Simulation summary

amorphous SiO$_2$ film surface with an areal OH density of 4.1/nm², reaction O-H* + RuO4 → O-RuO3(OH)* at a full inhibitor layer of trimethoxy(phenyl)silane (bound by SiPh(OMe)3 + H* → SiC8H11O2* + CH4O; 2.1 per nm²), cell footprint 1.45 nm², gas pressure set to 10 Pa by transition-state theory on optB88-vdW//r2SCAN+rVV10 (remark: not checked against measurements; one patch of a glass that a learned potential made; the slab has a lower form; with estimated vibrations) => common logarithm of the forward reaction rate coefficient (per second, from the adsorbed state) at 250 °C -1.3